Within PET-OMAD-S (machine-learned potential), Ru2Ir2Cu3Al7 in P4mm (+1.2% biaxial strain in the (100) plane) is found to have an energy relative to the unstrained structure of 2.745 meV per atom and an avg. in-plane stress (+ = tension) of 2.752 GPa. Within PBE, In4Ga2P3As3 in Cm ((001) in-plane biaxial strain of -0.5%) is found to have an energy relative to the unstrained structure of 0.508 meV per atom and an avg. in-plane stress (+ = tension) of -0.605 GPa. intermetallic Ti2MoNbRu4 in Pmmm ((100) in-plane biaxial strain of -3.6%) was studied in PET-MAD-S 1.6 (machine-learned potential), where its energy relative to the unstrained structure equals 34.89 meV per atom and its avg. in-plane stress (+ = tension) equals -9.440 GPa. Within SevenNet-0 (machine-learned potential), Ba2TiSnO6 in P4/mmm (+2.4% uniaxial strain along [001], other dimensions held) is found to have an energy relative to the unstrained structure of 5.970 meV per atom and an applied uniaxial stress (σ > 0 for tension) of 5.507 GPa.